{"compound": "Al2B6N5P3", "space_group": "P3m1, trigonal", "method": "PET-OMAD-S (machine-learned potential)", "volume [Å³/atom]": 9}
{"compound": "Hf2AgNi", "space_group": "Amm2", "method": "HSE06", "remark": "doubtful: it includes the strain energy of another functional's geometry", "formation energy [eV/atom]": -0.1}
{"compound": "K2AuBr3Cl", "space_group": "Amm2, orthorhombic", "method": "HSE06", "formation energy [eV/atom]": -1.2}
{"compound": "Ni3ZnAl2", "space_group": "P4/mmm, tetragonal", "method": "HSE06", "elastic constant C33 [GPa]": 216.8, "elastic constant C44 [GPa]": 117.3, "Poisson's ratio (Hill average)": 0.309}
{"compound": "NaBC", "space_group": "P63/mmc", "system": "+3% biaxial strain in the (0001) plane, other dimensions held", "method": "r2SCAN+D3(BJ)-ATM", "remark": "without LO-TO splitting", "highest zone-center phonon [cm-1]": 951}
{"compound": "caesium chloride (CsCl)", "space_group": "P6_3/mmc, hexagonal", "measured": "CsCl (Pm-3m): band gap = 8.1 eV", "method": "DSH", "calculated band gap [eV]": 8.6}
{"compound": "ordered LiMg0.5Zn0.5N", "space_group": "R3m, rhombohedral", "system": "+3% shear strain between [11-20] and [1-100]", "method": "r2SCAN+D4", "calculated band gap [eV]": 1.9}
{"compound": "Cs2RbI3", "space_group": "P-3m1, trigonal", "method": "HSE06", "calculated band gap [eV]": 4.8}
{"compound": "YInF4", "space_group": "C2/c, monoclinic", "system": "on the lattice of ScInF4", "method": "DD-RSH-CAM", "calculated smallest direct gap [eV]": 4.087}
{"compound": "ordered Cd0.25Zn0.75Se0.75Te0.25", "space_group": "P3m1, trigonal", "method": "WC", "elastic constant C11 [GPa]": 80.62, "elastic constant C12 [GPa]": 48.02, "elastic constant C13 [GPa]": 41.59, "elastic constant C33 [GPa]": 108.7}
{"compound": "ZrAuHg4", "space_group": "P6/mmm, hexagonal", "method": "r²SCAN", "formation energy [eV/atom]": 0.0}
{"compound": "HfVSe2Te2", "space_group": "P-6m2, hexagonal", "system": "on the lattice of HfMoSe2Te2", "method": "rVV10", "lowest optical phonon at the zone centre (negative if imaginary) [cm⁻¹]": 16.32}
{"compound": "HgZn7S6Te2", "space_group": "P3m1", "system": "+3% biaxial strain in the (0001) plane, other dimensions held", "method": "LDA", "calculated band gap [eV]": 0.0}
{"compound": "CaAl2Sb2", "space_group": "R-3m, rhombohedral", "method": "r²SCAN", "formation energy [eV/atom]": -0.5}
{"compound": "In3Au6BiSb2", "space_group": "P1, triclinic", "method": "PBEsol", "density of states within about 0.4 eV of the Fermi level [states/eV per atom]": 0.376, "highest zone-centre vibration of the computed cell [cm⁻¹]": 138.5, "energy of mixing from InAu2Sb and InAu2Bi in the Pm structure [meV/atom]": 2.051}
{"compound": "BeZn3Te4", "space_group": "P-43m, cubic", "system": "+0.75% biaxial strain in the (111) plane", "method": "SevenNet-l3i5 (machine-learned potential)", "energy relative to the unstrained cell [meV/atom]": 0.972, "mean in-plane stress, positive in tension [GPa]": 0.732}